At the DD-PBE0 on HSE06 geometries level, a manganese dopant on a germanium site in rutile GeO$_{2}$ in No. 136 (charge 0, spin 3/2, about D2h symmetry, nucleus: Ge with 6 O at 1.87 to 1.91 Å, 3.43 Å from the atom with the most spin, mean of 4 alike) shows a quadrupole coupling eQVzz/h of ⁷³Ge of 17.8 MHz and a net spin on the atom (in its Voronoi cell) of 0.002 electrons.

At the r2SCAN on HSE06 geometries level, the complex formed by a fluorine dopant on a carbon site and a germanium dopant on a silicon site in 4H-SiC (4H polytype, charge 0, spin 1/2, on the hexagonal site of Si and the quasi-cubic site of C, about C1 symmetry, nucleus: Ge with 3 C at 1.95 to 2.06 Å, part of the defect, 3.53 Å from the atom with the most spin) shows a quadrupole coupling eQVzz/h of ⁷³Ge of -24.9 MHz and a net spin on the atom (in its Voronoi cell) of 0.006 electrons.

At the DD-PBE0 on HSE06 geometries level, Ge on Ga's site next to N on O's site in β-Ga2O3 in C2/m (charge +1, spin 1/2, on the Ga site with 4 O at a mean 1.84 Å and the O site with 3 Ga at a mean 1.87 Å, about C1 symmetry, nucleus: Ge with 3 O at 1.76 to 1.77 Å and 1 N at 1.83 Å, part of the defect, 1.83 Å from the atom with the most spin) shows a quadrupole coupling eQVzz/h of ⁷³Ge of -21.3 MHz and a net spin on the atom (in its Voronoi cell) of -0.001 electrons.

At the DD-PBE0 on HSE06 geometries level, the complex formed by a carbon dopant on a nitrogen site and a germanium dopant on an aluminum site in AlN (charge +1, spin 1/2, about Cs symmetry, nucleus: Ge with 3 N at 1.88 to 1.89 Å and 1 C at 1.89 Å, part of the defect, 1.89 Å from the atom with the most spin) shows a quadrupole coupling eQVzz/h of ⁷³Ge of 38.4 MHz and a net spin on the atom (in its Voronoi cell) of -0.001 electrons.

At the DFT-HSE06 level, the complex formed by a germanium dopant on a silicon site and a sulfur dopant on an oxygen site in α-quartz SiO$_{2}$ in No. 154 (charge +1, spin 1/2, about C1 symmetry, nucleus: Ge with 3 O at 1.70 to 1.72 Å and 1 S at 2.25 Å, part of the defect, 2.25 Å from the atom with the most spin) shows a quadrupole coupling eQVzz/h of ⁷³Ge of -43.8 MHz, a field-gradient asymmetry η of 0.27, a net spin on the atom (in its Voronoi cell) of -0.003 electrons, a net s spin on the atom (in its PAW sphere) of -0.003 electrons and a net p spin on the atom (in its PAW sphere) of -0.009 electrons.

According to r2SCAN on HSE06 geometries, a germanium dopant on an yttrium site in cubic Y$_{2}$O$_{3}$ (charge 0, spin 1/2, on the Y site with 6 O at a mean 2.28 Å, about C3 symmetry, nucleus: Ge with 3 O at 1.89 Å, part of the defect and with the most spin) (remark: this charge is never the stable one) has a quadrupole coupling eQVzz/h of ⁷³Ge of 6.76 MHz and a net spin on the atom (in its Voronoi cell) of 0.462 electrons.

At the DD-PBE0 on HSE06 geometries level, the complex formed by a germanium dopant on an aluminum site and a silicon dopant on an aluminum site in alpha-Al$_{2}$O$_{3}$ (charge +1, spin 1/2, about C1 symmetry, nucleus: Ge with 5 O at 1.87 to 2.14 Å, part of the defect and with the most spin) (remark: this charge is never the stable one) shows a quadrupole coupling eQVzz/h of ⁷³Ge of -19.5 MHz and a net spin on the atom (in its Voronoi cell) of 0.404 electrons.

At the DD-PBE0 on HSE06 geometries level, the complex formed by a germanium dopant on a lanthanum site and a germanium dopant on a lanthanum site in hexagonal La$_{2}$O$_{3}$ in No. 164 (charge +1, spin 1/2, about C1 symmetry, nucleus: Ge with 3 O at 1.80 to 1.87 Å, part of the defect and with the most spin) (remark: this charge is never the stable one) shows a quadrupole coupling eQVzz/h of ⁷³Ge of -27.1 MHz and a net spin on the atom (in its Voronoi cell) of 0.487 electrons.